Computed values

a-InGaZnO4 (cooled at 3 K/ps) with interstitial H, 168-atom sample no. 6
functional: DD-PBE0
remark: a learned potential made the glass; the activation energy is too high, to judge by measurements
long-range migration barrier from the deepest site (charge +1): 1.35 eV

an O vacancy in amorphous In-Y oxide (In:Y = 5:1)
functional: DFT-r2SCAN
remark: a learned potential made the glass; probably too shallow; leaves out levels buried in the valence band; some of its traps are shallow in r2SCAN, and may ionise in a larger cell
standard deviation over sites of the filled Kohn-Sham defect level (charge 0): 0.23 eV

gas-phase dissociative ionization e⁻ + VCl3(OtBu) → VCl2(OtBu)⁺ + Cl + 2 e⁻
functional: ωB97M-V//ωB97X-D3(BJ)
remark: not checked against measurements
thermochemical threshold energy at 0 K: 11.35 eV

Ge, In_Ge-C_Ge complex, in its lowest form at each charge
functional: DFT-HSE06
relaxation volume (charge -1, Fermi level at the valence band top): -17.0 Å³
relaxation volume (charge -1, Fermi level at the conduction band bottom): -25.1 Å³
slope of the formation energy with tensile biaxial strain in the (001) plane (charge -1, Fermi level at the valence band top): 100 meV/%
slope of the formation energy with tensile strain under uniaxial stress along [110] (charge -1, Fermi level at the valence band top, minimum over orientations): 42 meV/%
slope of the formation energy with tensile strain under uniaxial stress along [110] (charge -1, Fermi level at the valence band top, maximum over orientations): 56 meV/%

bare Nb(110) facet, reaction SiH2Cl2 → SiH2Cl* + Cl* (dissociative adsorption), 1.23 nm² cell
functional: rev-vdW-DF2//r2SCAN+rVV10
remark: not checked against measurements
reaction energy (from the separated reactants to the product, at the best site found): -3.51 eV

on Rh(100), the step BH2OC(CH3)(CHC(CH3)(O))(a) → acac(a) + BH2(a), acac: acetylacetonate
functional: RPBE//rev-vdW-DF2
remark: a lower, chelated state may have been missed; further bonds break past the saddle
activation barrier from the adsorbed reactant: 0.77 eV

Ta2AlC (tantalum aluminum carbide) in P6_3/mmc, vanadium hopping between interstitial positions
functional: DFT-r2SCAN
magnetic moment of V (at the transition state): 1.78 μB
relaxation volume (at the transition state): 14.3 Å³
shortest V-Al distance (at the transition state): 2.42 Å
shortest V-Ta distance (at the transition state): 2.60 Å

amorphous SnO2, one Ar atom, at one cell's lowest site, centred 1.93 Å from the nearest atom of the undisturbed glass, closest contact Ar to O 2.56 Å
functional: PBE0-D3(BJ) on r2SCAN+rVV10 geometries
remark: not checked against measurements; a learned potential made the glass
solution energy (from the free gas, negative if bound): 2.20 eV

clean (110)-oriented tungsten surface, one impact of a neutral 25 eV Kr atom, incident along the normal, on a line that passes 0.87 Å from W at the top and 0.84 Å from W 2.1 Å below the top, slab at 0 K
functional: r2SCAN molecular dynamics
remark: one trajectory, not a mean
kinetic energy of the reflected Kr: 9.09 eV
share of its energy that the reflected Kr keeps: 36.4 %
exit angle of the reflected Kr (from the normal): 34 degrees
scattering angle of the reflected Kr (from its incident direction): 146 degrees

OH-terminated m-ZrO2(-111) (4.5 bridging OH nm⁻²), O atom (bonded to C; accepting an H bond from O) of intact adsorbed RuCpEt(CO)2, coverage 0.75 per nm²
functional: r2SCAN ΔSCF on r2SCAN+rVV10 geometries
remark: its lab check passed, but had no case like this
core-level O 1s binding energy (from the vacuum level of the adsorbate-free surface, calibrated to one measured line): 538.51 eV
core-level O 1s binding-energy shift (relative to the substrate's own line): 3.85 eV
initial-state part of the O 1s shift (relative to the substrate's own line): 3.06 eV
final-state (screening) part of the O 1s shift (relative to the substrate's own line): 0.79 eV

atomic H adsorbed on Al-terminated Al3Ti(110) precovered with 8.6 CH3 per nm², 1.4 nm² cell
functional: RPBE//rev-vdW-DF2
remark: the same calculation in rev-vdW-DF2 missed its lab check on clean surfaces; the surface itself rearranges; the layer rearranges into a lower form than its reference; the layer is metastable
formation energy (against H2(g)): -0.10 eV
change in adsorption energy from the clean surface (positive if weaker): -0.11 eV

hydroxylated monoclinic HfO2(-111) with terminal and bridging OH densities of 2.3 and 2.3 nm⁻² respectively, band of the O-H stretch of hydrogen-bonded OH bonded to two Hf (3 modes per cell) at the reacting site before the step O-H* + TaCl5 → O-TaCl4* + HCl, 1.3 nm² cell
functional: r2SCAN+rVV10
mean length of the stretching bonds: 0.997 Å
Cartesian force constant between the bond's two atoms (along the bond): 34.0 eV/Å²
hydrogen-bond length from H to O: 1.73 Å